Computed values

Formula, Space group, Case, Functional, Remark, Result
SnPd6Si2, P-6, (11-21) facet, r²SCAN, "on the PdSi side of (11−21), nearest to Pd and Si", r2SCAN activation energy for CO2 dissociation from the gas phase 0.50 eV
In6Rh3Te, Fmm2, (100) facet, r²SCAN, "on (100), C next to Rh, O to In", r2SCAN activation energy for CO2 dissociation from the gas phase 0.70 eV; kinetic barrier to dissociation of surface-bound CO2 with the r2SCAN meta-GGA 0.86 eV; CO2 dissociation TS energy (r2SCAN) 0.70 eV; r2SCAN dissociative adsorption energy of CO2 (adjacent fragments) -0.46 eV